Calculated properties

Q: What does RPBE//rev-vdW-DF2 give for Ru(cyclo[CH2CHCHCHCHCH])(PhEt) adsorbed on Ru(10-15) (PhEt: ethylbenzene) (remark: the same calculation in rev-vdW-DF2 missed its lab check; some starts fell apart, so it may be short-lived)?
A: The formation energy relative to Ru(s), CH$_4$(g) and H$_2$(g) is 15.01 eV.

Q: What does a collision-limit estimate on r2SCAN-D4//PBE0-D3(BJ) give for the gas-phase reaction [Nb(OMe)5]2 → 2 Nb(OMe)5 (remark: not checked against measurements)?
A: The upper bound on log10(k∞/s⁻¹) at 200 °C is 7.1, the upper bound on log10(k∞/s⁻¹) at 300 °C is 9.6 and the upper bound on log10(k∞/s⁻¹) at 400 °C is 11.3.

Q: What does r2SCAN with semicore states give for a Ga atom (bonded to 4 O at 1.83 to 1.86 Å) in amorphous InGaZnO4 (cooled at 270 K/ps) (defect-free, quenched sample 8) (remark: such values missed their lab check; a learned potential made the glass)?
A: The ⁷¹Ga QCC (C_Q) is -20.8 MHz.

Task: estimate the HSE06 ΔSCF on r2SCAN+rVV10 geometries result for a C atom (in C2H5S, which has no bond to the surface; bonded to 2 H, C and S) of the adsorbed product of the step OH* + EtSH → SEt* + H2O on hydroxylated MgO(111), with 13.1 bridging OH per nm² (coverage 1.09 per nm²) (remark: not checked against measurements; the product may have lower forms).
Answer: core-level C 1s binding-energy shift (relative to C bonded to 2 H, C and S in gaseous EtSH) -3.31 eV

Task: estimate the r2SCAN+rVV10//rev-vdW-DF2 result for the reaction Ni(CH2CHCH2)Cp(g) + 2 SiH4(g) → NiSi2(s) + CpH(g) + CH3CHCH2(g) + 3 H2(g) (remark: this method missed its lab check, putting depositions too far uphill).
Answer: ΔE$_{el}$ for the reaction -2.41 eV, free energy change of the reaction at 200 °C, 1 bar of each gas -3.49 eV, free energy change of the reaction at 300 °C, 1 bar of each gas -3.72 eV and free energy change of the reaction at 400 °C, 1 bar of each gas -3.95 eV

Task: estimate the optB88-vdW//rev-vdW-DF2 result for conversion of surface-bound cyclo[C(CHCH$_2$)CHCHCHCHCH] to cyclo[C(CHCH)CHCHCHCHCH] by O adatoms, with OH* as co-product, on Mo(321) (remark: not checked against measurements).
Answer: energy change of the surface reaction, each species adsorbed on its own 0.59 eV

Task: estimate the r2SCAN meta-GGA result for arsenic replacing nitrogen in β-silicon nitride (No. 176) (charge 0, on the N site with 3 Si at 1.73 to 1.74 Å, atom: Si with 3 N at 1.72 to 1.75 Å and 1 As at 2.19 Å, 2.2 Å from the defect).
Answer: ground-state q$_{Bader}$(Si) 2.83 e and Bader charge difference Δq of Si (defective minus pristine crystal) -0.25 e

Task: estimate the optB86b-vdW result for parallel-stacked bilayer WS$_2$ in AbA AbA registry (at 1 GPa vertical pressure, sites listed from the bottom up, capitals for anions) (remark: not checked against measurements; sensitive to the choice of valence shells).
Answer: ΔH relative to AbA BcB 96.89 meV per unit cell and van der Waals gap (distance between facing atomic planes) 3.517 Å

Q: What does r2SCAN meta-GGA give for cubic Ni$_2$VAl intermetallic (No. 225) (remark: not checked against measurements; the lattice has imaginary phonons at 295 K in one or more functionals)?
A: The G/A (ballistic) across (001) is 0.643 ×10¹⁵ S/m², the G/A (ballistic) across (110) is 0.673 ×10¹⁵ S/m², the G/A (ballistic) across (111) is 0.699 ×10¹⁵ S/m² and the orientation-averaged ballistic conductance per unit area is 0.675 ×10¹⁵ S/m².

Q: What does B3LYP-D4/C-PCM give for the Si–C bond-breaking reaction of Si(OH)$_3$-CH$_2$SiH$_3$ (a cluster modeling SiC or SiCO) with F⁻ in water (plus 3 explicit H2O, etchant conc. 1 M, proceeding associatively) (remark: this method missed its lab check)?
A: The ΔG at 25 °C from the lower to the upper of the two points defining the ωB97M-V barrier is 160.4 kJ/mol.

Q: What does transition-state theory on r2SCAN+rVV10 give for the reaction SiMe2(NMe2)2 → C6H17N2Si* + H* (by C-H scission; SiMe2(NMe2)2 = bis(dimethylamino)dimethylsilane) on clean (111) surface of platinum (at a gas pressure of 10 Pa, in a 1.07 nm² simulation cell) (remark: this method missed its lab check on sticking probabilities; its electronic state is in doubt)?
A: The Arrhenius activation energy E$_a$ with the adsorbed state as initial state, T = 250 °C is 0.49 eV, the log10 A (s⁻¹), reaction from the adsorbed state, 250 °C is 12.4, the base-10 logarithm of the unimolecular rate constant from the adsorbed state in s⁻¹ at 250 °C is 7.7, the log10 of the back-reaction rate constant in s⁻¹ at 250 °C is 3.8 and the log10 of the reactive sticking coefficient at 250 °C is 0.0.

Task: estimate the optB88-vdW//rev-vdW-DF2 result for Al(N(CH$_3$)$_2$)2Cp/Al$_3$Sc(111) (Al/Sc termination) (remark: the same calculation in rev-vdW-DF2 missed its lab check on binding energies).
Answer: adsorption Gibbs free energy ΔG$_{ads}$(T, p) at T = 200 °C and p = 10 Pa, harmonic approximation -0.63 eV, adsorption Gibbs free energy ΔG$_{ads}$(T, p) at T = 300 °C and p = 10 Pa, harmonic approximation -0.29 eV and adsorption Gibbs free energy ΔG$_{ads}$(T, p) at T = 400 °C and p = 10 Pa, harmonic approximation 0.03 eV

Q: What does HISS give for fluorine incorporated in place of oxygen in an amorphous oxide of In, Ga and Zn in the atomic ratio 10:1:1 (site: O, original coordination: 4 In (2.09, 2.15, 2.26, 2.42 Å)) (remark: a learned potential made the glass; not checked against measurements; one site in one model)?
A: The incorporation energy of ½F$_2$ into the O vacancy (initial charge 0, final charge +1, Fermi energy at the CBM, negative if exothermic) is -4.62 eV and the incorporation energy of ½F$_2$ into the O vacancy (initial charge +2, final charge +1, Fermi energy at the CBM, negative if exothermic) is -5.19 eV.

Task: estimate the r2SCAN meta-GGA result for cobalt replacing carbon in 4H-silicon carbide (4H, C k site, +1 charge state, off-center Co, resembling a vacancy–interstitial pair).
Answer: distance of the cobalt atom from its nominal lattice position 1.20 Å

Task: estimate the ωB97M-V//ωB97X-D3(BJ) result for dissociative electron attachment to gas-phase TaF$_3$Cl yielding F⁻ and TaF$_2$Cl (remark: not checked against measurements).
Answer: 0 K thermochemical limit for the reaction 2.38 eV

Task: estimate the HISS result for a Ga vacancy near the interface of Al2O3 on GaN(0001) (GaN side of interface 1, the Ga-face (0001) of GaN facing Al$_2$O$_3$, 6.1 Å in, 4 N neighbours) (remark: one site in one model; the defect moves or rebonds away from this site; the same calculation in HSE06 missed its lab check).
Answer: U_eff (q = +3) 1.19 eV